According to HSE06, Sr2MgGe2O7 in P-421m has a calculated minimum vertical gap between the valence and conduction bands of 5.58 eV.
At the r2SCAN+rVV10 level, Pr₂PdGeRu₂O₁₂ in P312, trigonal shows a crystal density of 6.11 g/cm³ and an energy relative to competing phases of 4 meV per atom.